Simulation summary

Formula; Symmetry; Functional; Calculated bandgap energy [eV]
lanthanum gold antimonide LaAu4Sb; F-43m, No. 216; r2SCAN; 0.00
intermetallic PtNi4; I4/m, No. 87; BLYP; 0.00
intermetallic Sc4InAl; P-6m2, No. 187; HSE06; 0.00
Pb6S2SeTe3; C2/m, No. 12; HISS+SOC; 0.38